Within BEEF-vdW on rev-vdW-DF2 geometries, an ordered monolayer of the alkyne C20H38 (R-C≡CH → RCC* + ½ H2, R = octadecyl) on bare Ag(111) substrate (4.63 molecules/nm², 1 per cell) (remark: not checked against measurements) is found to have a monolayer formation energy per molecule from the uncoated substrate and the vapor (negative values favorable) of -0.78 eV and a bare-substrate work function of 4.64 eV.
An ordered monolayer of the alcohol C4H10O (R-OH → RO* + H*, R = butyl, H* on a surface anion) on uncoated hexagonal La$_2$O$_3$ (0001) (2.99 molecules/nm², 2 per cell) was studied in BEEF-vdW on rev-vdW-DF2 geometries (remark: not checked against measurements; includes a rearrangement of the surface), where its monolayer formation energy per molecule from the uncoated substrate and the vapor (negative values favorable) equals -1.02 eV.
Within r2SCAN+rVV10 on rev-vdW-DF2 geometries, an ordered monolayer of the phosphonic acid C6H2F5O3P (R-PO(OH)2 → RPO3H* + H*, R = pentafluorophenyl, H* on a surface anion) on α-Al$_2$O$_3$ (surface orientation (0001), no adsorbates) (2.56 molecules/nm², 1 per cell) (remark: not checked against measurements; protons moved, so the layer isn't quite the equation's product; includes a rearrangement of the surface) is found to have a monolayer formation energy per molecule from the uncoated substrate and the vapor (negative values favorable) of -5.00 eV.
Within rev-vdW-DF2, an ordered monolayer of the alcohol C12H26O (R-OH → RO* + H*, R = dodecyl, H* on a surface anion) on clean rutile SnO$_2$ (110) surface (4.66 molecules/nm², 2 per cell) (remark: not checked against measurements; sensitive to the slab's thickness; protons moved, so the layer isn't quite the equation's product) is found to have a monolayer formation energy per molecule from the uncoated substrate and the vapor (negative values favorable) of -2.26 eV and an area-normalized reaction energy with respect to the uncoated substrate and the vapor (negative values favorable) of -10.5 eV/nm².
An ordered monolayer of the thiol C6HF5S (R-SH → RS* + ½ H2, R = pentafluorophenyl) on bare Ni(111) substrate (3.85 molecules/nm², 2 per cell) was studied in rev-vdW-DF2 (remark: not checked against measurements), where its monolayer formation energy per molecule from the uncoated substrate and the vapor (negative values favorable) equals -1.86 eV, its area-normalized reaction energy with respect to the uncoated substrate and the vapor (negative values favorable) equals -7.2 eV/nm² and its bare-substrate work function equals 5.37 eV.
An ordered monolayer of the silanetriol C11H27NO3Si (O-H* + R-Si(OH)3 → O-Si(OH)2R* + H2O, R = 11-aminoundecyl) on β-Si3N4(0001) with 6.0 OH and 6.0 NH per nm² (2 molecules per nm², 1 per cell) was studied in optB88-vdW on rev-vdW-DF2 geometries (remark: not checked against measurements; the silanes aren't cross-linked; the uncoated surface has a lower, rebuilt form), where its monolayer formation energy per molecule from the uncoated substrate and the vapor (negative values favorable) equals -2.05 eV.
An ordered monolayer of the carboxylic acid C7H5F9O2 (R-COOH → RCOO* + H*, R = 1H,1H,2H,2H-perfluorohexyl, H* on a surface anion) on bare rutile TiO2(110) (2.09 molecules per nm², 2 per cell) was studied in BEEF-vdW on rev-vdW-DF2 geometries (remark: not checked against measurements; sensitive to the slab's thickness), where its monolayer formation energy per molecule from the uncoated substrate and the vapor (negative values favorable) equals -1.87 eV.
Within optB88-vdW on rev-vdW-DF2 geometries, an ordered monolayer of the alkyne C6H10 (R-C≡CH → RCC* + ½ H2, R = butyl) on bare Au(111) (5.49 molecules per nm², 2 per cell) (remark: not checked against measurements; without the herringbone reconstruction) is found to have a monolayer formation energy per molecule from the uncoated substrate and the vapor (negative values favorable) of -0.09 eV.
An ordered monolayer of the amine C4H11N (R-NH2 → RNH2*, R = butyl) on bare wurtzite ZnO(10$\bar{1}$0) (2.98 molecules/nm², 1 per cell) was studied in optB88-vdW on rev-vdW-DF2 geometries (remark: not checked against measurements), where its monolayer formation energy per molecule from the uncoated substrate and the vapor (negative values favorable) equals -2.02 eV.
An ordered monolayer of the thiol C11H25NS (R-SH → RS* + ½ H2, R = 11-aminoundecyl) on bare Al(111) (4.15 molecules per nm², 2 per cell) was studied in rev-vdW-DF2 (remark: not checked against measurements; a thicker slab binds a little more weakly), where its monolayer formation energy per molecule from the uncoated substrate and the vapor (negative values favorable) equals -2.15 eV and its area-normalized reaction energy with respect to the uncoated substrate and the vapor (negative values favorable) equals -8.9 eV/nm².
Within r2SCAN+rVV10 on rev-vdW-DF2 geometries, an ordered monolayer of the amine C18H39N (R-NH2 → RNH2*, R = octadecyl) on bare Cu(110) substrate (5.58 molecules/nm², 1 per cell) (remark: not checked against measurements; a thicker slab binds a little more weakly) is found to have a monolayer formation energy per molecule from the uncoated substrate and the vapor (negative values favorable) of -2.28 eV.
Within BEEF-vdW on rev-vdW-DF2 geometries, an ordered monolayer of the aminosilane C16H37NSi (O-H* + R-SiMe2(NMe2) → O-SiMe2R* + HNMe2, R = dodecyl) on hydroxylated ($\bar{1}$11) surface of monoclinic HfO$_2$, with 2.3 terminal and 2.3 bridging OH per square nanometre (2.29 molecules/nm², 1 per cell) (remark: not checked against measurements) is found to have a monolayer formation energy per molecule from the uncoated substrate and the vapor (negative values favorable) of -1.62 eV.
Within r2SCAN+rVV10 on rev-vdW-DF2 geometries, an ordered monolayer of the carboxylic acid C7H6O2 (R-COOH → RCOO* + H*, R = phenyl, H* on a surface anion) on bare monoclinic ZrO2(001) (2.48 molecules per nm², 2 per cell) (remark: not checked against measurements; the surface may rebuild to a lower form; includes a rearrangement of the surface) is found to have a monolayer formation energy per molecule from the uncoated substrate and the vapor (negative values favorable) of -3.04 eV.
Within r2SCAN+rVV10 on rev-vdW-DF2 geometries, an ordered monolayer of the thiol C12H26S (R-SH → RS* + ½ H2, R = dodecyl) on bare Co(0001) substrate (5.44 molecules/nm², 2 per cell) (remark: not checked against measurements) is found to have a monolayer formation energy per molecule from the uncoated substrate and the vapor (negative values favorable) of -2.72 eV and a bare-substrate work function of 5.12 eV.
Within BEEF-vdW on rev-vdW-DF2 geometries, an ordered monolayer of C6H6O (R-OH → RO* + ½ H2, R = phenyl) on bare Pt(111) substrate (5 molecules/nm², 2 per cell) (remark: not checked against measurements) is found to have a monolayer formation energy per molecule from the uncoated substrate and the vapor (negative values favorable) of 0.53 eV and a bare-substrate work function of 5.92 eV.
Within rev-vdW-DF2, an ordered monolayer of the thiol C18H38S (R-SH → RS* + ½ H2, R = octadecyl) on clean (100) facet of TiC (5.36 molecules/nm², 1 per cell) (remark: not checked against measurements) is found to have a monolayer formation energy per molecule from the uncoated substrate and the vapor (negative values favorable) of -2.09 eV, an area-normalized reaction energy with respect to the uncoated substrate and the vapor (negative values favorable) of -11.2 eV/nm² and a bare-substrate work function of 4.68 eV.
An ordered monolayer of the carboxylic acid C12H22O2 (R-COOH → RCOO* + H*, R = undec-10-enyl, H* on a surface anion) on clean (10$\bar{1}$0) facet of AlN (4.32 molecules/nm², 2 per cell) was studied in r2SCAN+rVV10 on rev-vdW-DF2 geometries (remark: not checked against measurements), where its monolayer formation energy per molecule from the uncoated substrate and the vapor (negative values favorable) equals -4.97 eV.
An ordered monolayer of the phosphonic acid C4H11O3P (R-PO(OH)2 → RPO3H* + ½ H2, R = butyl) on bare Rh(111) substrate (4.02 molecules/nm², 1 per cell) was studied in BEEF-vdW on rev-vdW-DF2 geometries (remark: not checked against measurements), where its monolayer formation energy per molecule from the uncoated substrate and the vapor (negative values favorable) equals -1.16 eV and its bare-substrate work function equals 5.36 eV.
An ordered monolayer of the phosphonic acid C4H11O3P (R-PO(OH)2 → RPO3H* + ½ H2, R = butyl) on bare WC(0001), ending in W (3.42 molecules/nm², 1 per cell) was studied in rev-vdW-DF2 (remark: not checked against measurements), where its monolayer formation energy per molecule from the uncoated substrate and the vapor (negative values favorable) equals -2.86 eV, its area-normalized reaction energy with respect to the uncoated substrate and the vapor (negative values favorable) equals -9.8 eV/nm² and its bare-substrate work function equals 5.10 eV.
Within rev-vdW-DF2, an ordered monolayer of the thiol C12H26S (R-SH → RS* + H*, R = dodecyl, H* on a surface anion) on bare MgO(100) (3.79 molecules per nm², 1 per cell) (remark: not checked against measurements; protons moved, so the layer isn't quite the equation's product) is found to have a monolayer formation energy per molecule from the uncoated substrate and the vapor (negative values favorable) of -1.41 eV and an area-normalized reaction energy with respect to the uncoated substrate and the vapor (negative values favorable) of -5.4 eV/nm².
Within r2SCAN+rVV10 on rev-vdW-DF2 geometries, an ordered monolayer of the carboxylic acid C7H6O2 (R-COOH → RCOO* + ½ H2, R = phenyl) on bare Pd(111) substrate (5.09 molecules/nm², 2 per cell) (remark: not checked against measurements; r2SCAN+rVV10's magnetism here may be an artefact; without spin, though the layer may be magnetic) is found to have a monolayer formation energy per molecule from the uncoated substrate and the vapor (negative values favorable) of -0.86 eV.
An ordered monolayer of the amine C10H6F17N (R-NH2 → RNH2*, R = 1H,1H,2H,2H-perfluorodecyl) on bare Re(0001) substrate (2.54 molecules/nm², 1 per cell) was studied in rev-vdW-DF2 (remark: not checked against measurements), where its monolayer formation energy per molecule from the uncoated substrate and the vapor (negative values favorable) equals -1.86 eV, its area-normalized reaction energy with respect to the uncoated substrate and the vapor (negative values favorable) equals -4.7 eV/nm² and its bare-substrate work function equals 5.28 eV.
An ordered monolayer of the phosphonic acid C11H26NO3P (R-PO(OH)2 → RPO3H* + ½ H2, R = 11-aminoundecyl) on bare W(110) substrate (4.72 molecules/nm², 1 per cell) was studied in optB88-vdW on rev-vdW-DF2 geometries (remark: not checked against measurements), where its monolayer formation energy per molecule from the uncoated substrate and the vapor (negative values favorable) equals -4.31 eV.
Within r2SCAN+rVV10 on rev-vdW-DF2 geometries, an ordered monolayer of the amine C8H19N (R-NH2 → RNH2*, R = octyl) on clean (110) facet of RuO$_2$ (3.4 molecules/nm², 2 per cell) (remark: not checked against measurements; r2SCAN+rVV10's magnetism here may be an artefact; without spin, though the layer may be magnetic) is found to have a monolayer formation energy per molecule from the uncoated substrate and the vapor (negative values favorable) of -2.61 eV.
An ordered monolayer of the aminosilane C10H12F5NSi (O-H* + R-SiMe2(NMe2) → O-SiMe2R* + HNMe2, R = pentafluorophenyl) on 4H-SiC(0001), with one OH on each top Si atom (2.44 molecules per nm², 1 per cell) was studied in BEEF-vdW on rev-vdW-DF2 geometries (remark: not checked against measurements; on the hexagonally stacked one of this polytype's two terraces), where its monolayer formation energy per molecule from the uncoated substrate and the vapor (negative values favorable) equals 0.64 eV.
Within BEEF-vdW on rev-vdW-DF2 geometries, an ordered monolayer of the aminosilane C10H17NSi (O-H* + R-SiMe2(NMe2) → O-SiMe2R* + HNMe2, R = phenyl) on Si(111), with one OH on each top Si atom (2.23 molecules per nm², 2 per cell) (remark: not checked against measurements) is found to have a monolayer formation energy per molecule from the uncoated substrate and the vapor (negative values favorable) of -0.80 eV.
An ordered monolayer of the carboxylic acid C12H24O3 (R-COOH → RCOO* + ½ H2, R = 11-hydroxyundecyl) on bare Ir(111) substrate (3.93 molecules/nm², 1 per cell) was studied in rev-vdW-DF2 (remark: not checked against measurements; a thicker slab probably binds a little more strongly), where its monolayer formation energy per molecule from the uncoated substrate and the vapor (negative values favorable) equals -1.68 eV and its area-normalized reaction energy with respect to the uncoated substrate and the vapor (negative values favorable) equals -6.6 eV/nm².
An ordered monolayer of the carboxylic acid C19H38O2 (R-COOH → RCOO* + H*, R = octadecyl, H* on a surface anion) on clean β-Ga$_2$O$_3$(010) slab (1.46 molecules/nm², 1 per cell) was studied in r2SCAN+rVV10 on rev-vdW-DF2 geometries (remark: not checked against measurements; the uncoated surface has a lower, rebuilt form), where its monolayer formation energy per molecule from the uncoated substrate and the vapor (negative values favorable) equals -4.79 eV.
An ordered monolayer of the carboxylic acid C5H10O2 (R-COOH → RCOO* + ½ H2, R = butyl) on bare Ta(110) (5.21 molecules per nm², 2 per cell) was studied in rev-vdW-DF2 (remark: not checked against measurements; a carboxylate has bent over, and binds through its carbon too), where its monolayer formation energy per molecule from the uncoated substrate and the vapor (negative values favorable) equals -3.44 eV and its area-normalized reaction energy with respect to the uncoated substrate and the vapor (negative values favorable) equals -18.0 eV/nm².
An ordered monolayer of the phosphonic acid C11H25O3P (R-PO(OH)2 → RPO3H* + H*, R = undecyl, H* on a surface anion) on clean (10$\bar{1}$0) facet of GaN (3.04 molecules/nm², 1 per cell) was studied in rev-vdW-DF2 (remark: not checked against measurements; protons moved, so the layer isn't quite the equation's product), where its monolayer formation energy per molecule from the uncoated substrate and the vapor (negative values favorable) equals -5.93 eV and its area-normalized reaction energy with respect to the uncoated substrate and the vapor (negative values favorable) equals -18.0 eV/nm².
Within r2SCAN+rVV10 on rev-vdW-DF2 geometries, an ordered monolayer of the amine C10H6F17N (R-NH2 → RNH2*, R = 1H,1H,2H,2H-perfluorodecyl) on uncoated θ-TaN(0001) whose outermost layer is Ta (3.36 molecules/nm², 1 per cell) (remark: not checked against measurements; the uncoated surface has a lower, rebuilt form) is found to have a monolayer formation energy per molecule from the uncoated substrate and the vapor (negative values favorable) of -2.16 eV.
An ordered monolayer of the sulfonic acid C8H18O3S (R-SO3H → RSO3* + H*, R = octyl, H* on a surface anion) on bare tetragonal SrTiO3(001), TiO2-ended (4.95 molecules/nm², 3 per cell) was studied in BEEF-vdW on rev-vdW-DF2 geometries (remark: not checked against measurements), where its monolayer formation energy per molecule from the uncoated substrate and the vapor (negative values favorable) equals -2.06 eV.